Simulation summary

| Formula | Symmetry | Case | Method | Remark | Result |
|---|---|---|---|---|---|
| orthorhombic CsPbBr$_3$ | Pnma | -0.8% uniaxial strain along [010] | PBEsol | - | median energy of the optical transitions 5.724 eV; energy relative to the unstrained cell 0.149 meV/atom; uniaxial stress, positive in tension -0.153 GPa |
| zinc chromium oxide Zn$_3$CrO$_6$ | R3 | - | mBJ | - | median energy of the optical transitions 2.693 eV |
| yttrium copper oxide YCuO$_3$ | Pbcm | - | HSE06 | doubtful: the result may have an error that comes from the set-up or the analysis | median energy of the optical transitions 5.275 eV |
| C1 O2 | R$\bar{3}$m | at 1.5 GPa | HSE06+BSE | - | median energy of the optical transitions 11.35 eV |
| B1 Ca1 F5 | Pmn2$_1$ | - | r²SCAN | - | median energy of the optical transitions 18.02 eV |
| beta-GaSe | P63/mmc | -1% uniaxial strain along [0001] | rev-vdW-DF2 | - | median energy of the optical transitions 4.303 eV; energy relative to the unstrained cell 0.387 meV/atom; uniaxial stress, positive in tension -0.346 GPa |
| zinc lutetium aluminum selenide ZnLuAlSe$_4$ | I$\bar{4}$ | - | PBEsol | - | median energy of the optical transitions 5.154 eV |
| TiSeS4 | P2/m | -3.6% biaxial strain in the (100) plane, other dimensions held | LDA | - | median energy of the optical transitions 1.966 eV |
| zinc-blende ZnO | - | +2.25% shear strain between [110] and [001] | PBEsol | - | median energy of the optical transitions 4.813 eV; energy relative to the unstrained cell 1.208 meV/atom; shear stress 1.439 GPa |
| In1 Na4 S8 Sc1 Y2 | C2/m | +2% biaxial strain in the (100) plane | r²SCAN | - | median energy of the optical transitions 6.140 eV; energy relative to the unstrained cell 5.506 meV/atom; mean in-plane stress, positive in tension 2.009 GPa |
| lead aluminum tantalum oxide Pb$_2$AlTaO$_6$ | P4/mmm | on the lattice of Pb2FeTaO6 | G0W0+BSE | - | median energy of the optical transitions 6.278 eV |
| aluminum fluoride Al$_2$F$_3$ | C2/m | on the lattice of In2F3 | PBEsol | - | median energy of the optical transitions 1.657 eV |
| Cu2SO3 | P21/c | -0.8% biaxial strain in the (010) plane | r²SCAN | - | median energy of the optical transitions 6.214 eV; energy relative to the unstrained cell 0.742 meV/atom; mean in-plane stress, positive in tension -0.996 GPa |
| Al3 B3 N3 P2 Sb1 | P31m | +1.5% biaxial strain in the (0001) plane, other dimensions held | PBEsol | - | median energy of the optical transitions 5.132 eV; energy relative to the unstrained cell 6.344 meV/atom; mean in-plane stress, positive in tension 5.711 GPa |
| CuNbO3 | P21/c | -0.8% biaxial strain in the (100) plane | PBEsol | - | median energy of the optical transitions 3.190 eV; energy relative to the unstrained cell 0.827 meV/atom; mean in-plane stress, positive in tension -1.363 GPa |
| hafnium vanadium tungsten oxide HfV$_2$WO$_{10}$ | P4 | at 10 GPa | SCAN | - | median energy of the optical transitions 5.772 eV |